* CaInGaTe2S2 (space group #1): r²SCAN hole eff. mass (directional harmonic avg.) 1.507 m_0
* LaCuSeTe (space group #166): GGA-PBEsol hole eff. mass (directional harmonic avg.) 0.368 m_0
* MgHe2TiF6 (space group #225): r²SCAN (remark: doubtful) hole eff. mass (directional harmonic avg.) 3.103 m_0
* LiAsF6 (lithium hexafluoroarsenate) (space group #12): GGA-PBEsol (remark: doubtful) hole eff. mass (directional harmonic avg.) 4.308 m_0